{"formula": "Br2 Se1", "sg": "Fd-3m", "xc": "r²SCAN+rVV10", "partial DOS of Se 4p states at E_F per eV and Se atom": 0.25, "partial DOS of Br 4p states at E_F per eV and Br atom": 0.067}
{"formula": "As2 Ir1 Rh1 Sr1", "sg": "I-4m2", "xc": "r2SCAN", "partial DOS of Sr 4d states at E_F per eV and Sr atom": 0.41, "partial DOS of Rh 4d states at E_F per eV and Rh atom": 0.37, "partial DOS of Ir 5d states at E_F per eV and Ir atom": 0.39, "partial DOS of As 4s states at E_F per eV and As atom": 0.037, "partial DOS of As 4p states at E_F per eV and As atom": 0.29}
{"formula": "Pt2 W1 Zn1", "sg": "P4/mmm", "xc": "r2SCAN", "partial DOS of W 5d states at E_F per eV and W atom": 0.84, "partial DOS of Pt 5d states at E_F per eV and Pt atom": 0.36, "partial DOS of Zn 3d states at E_F per eV and Zn atom": 0.009}
{"formula": "Ir3 Lu2 Si5", "sg": "Ibam", "xc": "r2SCAN", "partial DOS of Lu 5d states at E_F per eV and Lu atom": 0.37, "partial DOS of Lu 4f states at E_F per eV and Lu atom": 0.002, "partial DOS of Ir 5d states at E_F per eV and Ir atom": 0.27, "partial DOS of Si 3p states at E_F per eV and Si atom": 0.21}
{"formula": "Mg3Ni2Ga9", "sg": "Immm", "xc": "r2SCAN", "partial DOS of Ni 3d states at E_F per eV and Ni atom": 0.36, "partial DOS of Ga 4s states at E_F per eV and Ga atom": 0.034, "partial DOS of Ga 4p states at E_F per eV and Ga atom": 0.21}
{"formula": "Ba1 La4 Se5", "sg": "C2/m", "xc": "r²SCAN+rVV10", "partial DOS of Ba 5d states at E_F per eV and Ba atom": 0.48, "partial DOS of La 5d states at E_F per eV and La atom": 0.86, "partial DOS of La 4f states at E_F per eV and La atom": 0.21, "partial DOS of Se 4p states at E_F per eV and Se atom": 0.059}
{"formula": "La2ZrPt3Si4", "sg": "P-4m2", "xc": "r2SCAN", "partial DOS of La 5d states at E_F per eV and La atom": 0.41, "partial DOS of La 4f states at E_F per eV and La atom": 0.068, "partial DOS of Zr 4d states at E_F per eV and Zr atom": 0.76, "partial DOS of Pt 5d states at E_F per eV and Pt atom": 0.21, "partial DOS of Si 3p states at E_F per eV and Si atom": 0.26}
{"formula": "Cu1 P2 Sc1", "sg": "Fmm2", "xc": "r2SCAN", "partial DOS of Sc 3d states at E_F per eV and Sc atom": 0.17, "partial DOS of Cu 3d states at E_F per eV and Cu atom": 0.068, "partial DOS of P 3p states at E_F per eV and P atom": 0.15}
{"formula": "I5 P1 Sc4", "sg": "C2/m", "xc": "r²SCAN+rVV10", "partial DOS of Sc 3d states at E_F per eV and Sc atom": 0.73, "partial DOS of P 3p states at E_F per eV and P atom": 0.015, "partial DOS of I 5p states at E_F per eV and I atom": 0.031}
{"formula": "Ge1 Ni15 Zn4", "sg": "P4/mmm", "xc": "r2SCAN", "partial DOS of Ni 3d states at E_F per eV and Ni atom": 0.66, "partial DOS of Zn 3d states at E_F per eV and Zn atom": 0.021, "partial DOS of Ge 4s states at E_F per eV and Ge atom": 0.088, "partial DOS of Ge 4p states at E_F per eV and Ge atom": 0.20}
{"formula": "Rh5 Ti6 Zn1", "sg": "C2/m", "xc": "r2SCAN", "partial DOS of Ti 3d states at E_F per eV and Ti atom": 0.88, "partial DOS of Rh 4d states at E_F per eV and Rh atom": 0.25, "partial DOS of Zn 3d states at E_F per eV and Zn atom": 0.028}
{"formula": "Br1 Re1 Th1", "sg": "P-3m1", "xc": "r²SCAN+rVV10", "partial DOS of Th 6d states at E_F per eV and Th atom": 0.61, "partial DOS of Th 5f states at E_F per eV and Th atom": 0.19, "partial DOS of Re 5d states at E_F per eV and Re atom": 0.47, "partial DOS of Br 4p states at E_F per eV and Br atom": 0.045}
{"formula": "Ge4 Ir3 Pd1", "sg": "Pm", "xc": "r2SCAN", "partial DOS of Ir 5d states at E_F per eV and Ir atom": 0.35, "partial DOS of Pd 4d states at E_F per eV and Pd atom": 0.12, "partial DOS of Ge 4s states at E_F per eV and Ge atom": 0.031, "partial DOS of Ge 4p states at E_F per eV and Ge atom": 0.21}
{"formula": "Ba3 Ga2 Pd7", "sg": "R-3m", "xc": "r2SCAN", "partial DOS of Ba 5d states at E_F per eV and Ba atom": 0.30, "partial DOS of Pd 4d states at E_F per eV and Pd atom": 0.16, "partial DOS of Ga 4s states at E_F per eV and Ga atom": 0.066, "partial DOS of Ga 4p states at E_F per eV and Ga atom": 0.47}
{"formula": "Au1 Ca1 Cu4", "sg": "F-43m", "xc": "r2SCAN", "partial DOS of Ca 3d states at E_F per eV and Ca atom": 0.43, "partial DOS of Cu 3d states at E_F per eV and Cu atom": 0.14, "partial DOS of Au 5d states at E_F per eV and Au atom": 0.045}
{"formula": "CaGe3", "sg": "I4/mmm", "xc": "r2SCAN", "partial DOS of Ca 3d states at E_F per eV and Ca atom": 0.22, "partial DOS of Ge 4s states at E_F per eV and Ge atom": 0.062, "partial DOS of Ge 4p states at E_F per eV and Ge atom": 0.34}
{"formula": "NiVTe4", "sg": "C2/m", "xc": "r²SCAN+rVV10", "partial DOS of Ni 3d states at E_F per eV and Ni atom": 0.22, "partial DOS of V 3d states at E_F per eV and V atom": 0.60, "partial DOS of Te 5s states at E_F per eV and Te atom": 0.010, "partial DOS of Te 5p states at E_F per eV and Te atom": 0.36}
{"formula": "Fe1 Mn1 Zr6", "sg": "Amm2", "xc": "r2SCAN", "partial DOS of Zr 4d states at E_F per eV and Zr atom": 0.85, "partial DOS of Mn 3d states at E_F per eV and Mn atom": 0.55, "partial DOS of Fe 3d states at E_F per eV and Fe atom": 0.60}
{"formula": "Mn1 Ru6 V5", "sg": "Cmmm", "xc": "r2SCAN", "partial DOS of V 3d states at E_F per eV and V atom": 1.22, "partial DOS of Mn 3d states at E_F per eV and Mn atom": 0.20, "partial DOS of Ru 4d states at E_F per eV and Ru atom": 0.46}
{"formula": "Ag1 Hf4 Rh1", "sg": "P4/mmm", "xc": "r2SCAN", "partial DOS of Hf 5d states at E_F per eV and Hf atom": 0.45, "partial DOS of Rh 4d states at E_F per eV and Rh atom": 0.59, "partial DOS of Ag 4d states at E_F per eV and Ag atom": 0.045}
{"formula": "Ga9 Sc2 Zn1", "sg": "P4/mmm", "xc": "r2SCAN", "partial DOS of Sc 3d states at E_F per eV and Sc atom": 0.56, "partial DOS of Zn 3d states at E_F per eV and Zn atom": 0.020, "partial DOS of Ga 4s states at E_F per eV and Ga atom": 0.12, "partial DOS of Ga 4p states at E_F per eV and Ga atom": 0.25}
{"formula": "Bi2 Ni3 Te2", "sg": "C2/m", "xc": "r²SCAN+rVV10", "partial DOS of Ni 3d states at E_F per eV and Ni atom": 0.59, "partial DOS of Bi 6s states at E_F per eV and Bi atom": 0.014, "partial DOS of Bi 6p states at E_F per eV and Bi atom": 0.48, "partial DOS of Te 5s states at E_F per eV and Te atom": 0.017, "partial DOS of Te 5p states at E_F per eV and Te atom": 0.48}
{"formula": "Ge5 Si2 Y4", "sg": "P2/m", "xc": "r2SCAN", "partial DOS of Y 4d states at E_F per eV and Y atom": 0.30, "partial DOS of Ge 4s states at E_F per eV and Ge atom": 0.061, "partial DOS of Ge 4p states at E_F per eV and Ge atom": 0.20, "partial DOS of Si 3p states at E_F per eV and Si atom": 0.14}
{"formula": "Ta5Ru", "sg": "P4/mmm", "xc": "r2SCAN", "partial DOS of Ta 5d states at E_F per eV and Ta atom": 0.66, "partial DOS of Ru 4d states at E_F per eV and Ru atom": 0.33}
{"formula": "Ge4 Ir3 Pt1", "sg": "Pm", "xc": "r2SCAN", "partial DOS of Ir 5d states at E_F per eV and Ir atom": 0.39, "partial DOS of Pt 5d states at E_F per eV and Pt atom": 0.17, "partial DOS of Ge 4s states at E_F per eV and Ge atom": 0.039, "partial DOS of Ge 4p states at E_F per eV and Ge atom": 0.22}
{"formula": "Ir4 Sn6 Sr1", "sg": "I-42m", "xc": "r2SCAN", "partial DOS of Sr 4d states at E_F per eV and Sr atom": 0.12, "partial DOS of Ir 5d states at E_F per eV and Ir atom": 0.19, "partial DOS of Sn 5s states at E_F per eV and Sn atom": 0.019, "partial DOS of Sn 5p states at E_F per eV and Sn atom": 0.17}
{"formula": "Fe1 Mn1 Si1", "sg": "P3m1", "xc": "r2SCAN", "partial DOS of Mn 3d states at E_F per eV and Mn atom": 0.44, "partial DOS of Fe 3d states at E_F per eV and Fe atom": 0.45, "partial DOS of Si 3p states at E_F per eV and Si atom": 0.037}
{"formula": "BaCePt2As2", "sg": "P-3m1", "xc": "r2SCAN", "partial DOS of Ba 5d states at E_F per eV and Ba atom": 0.14, "partial DOS of Ce 5d states at E_F per eV and Ce atom": 0.19, "partial DOS of Ce 4f states at E_F per eV and Ce atom": 3.63, "partial DOS of Pt 5d states at E_F per eV and Pt atom": 0.16, "partial DOS of As 4s states at E_F per eV and As atom": 0.012, "partial DOS of As 4p states at E_F per eV and As atom": 0.25}
{"formula": "SrPtSn2", "sg": "P21/m", "xc": "r2SCAN", "partial DOS of Sr 4d states at E_F per eV and Sr atom": 0.36, "partial DOS of Pt 5d states at E_F per eV and Pt atom": 0.25, "partial DOS of Sn 5s states at E_F per eV and Sn atom": 0.050, "partial DOS of Sn 5p states at E_F per eV and Sn atom": 0.38}
{"formula": "Mo1 Ru3 V4", "sg": "Pmmm", "xc": "r2SCAN", "partial DOS of V 3d states at E_F per eV and V atom": 1.28, "partial DOS of Mo 4d states at E_F per eV and Mo atom": 0.21, "partial DOS of Ru 4d states at E_F per eV and Ru atom": 0.49}
{"formula": "In5 La1 Ru1", "sg": "P4/mmm", "xc": "r2SCAN", "partial DOS of La 5d states at E_F per eV and La atom": 0.41, "partial DOS of La 4f states at E_F per eV and La atom": 0.084, "partial DOS of Ru 4d states at E_F per eV and Ru atom": 0.74, "partial DOS of In 5s states at E_F per eV and In atom": 0.028, "partial DOS of In 5p states at E_F per eV and In atom": 0.22}
{"formula": "Ag1 Co4 Zr1", "sg": "F-43m", "xc": "r2SCAN", "partial DOS of Zr 4d states at E_F per eV and Zr atom": 0.66, "partial DOS of Co 3d states at E_F per eV and Co atom": 1.15, "partial DOS of Ag 4d states at E_F per eV and Ag atom": 0.072}